* gas-phase reaction [ZnCl(OMe)]2 → 2 ZnCl(OMe): CCSD(T)//PBE0-D3(BJ) (remark: not checked against measurements) reaction enthalpy for dissociation at 298 K 206.9 kJ/mol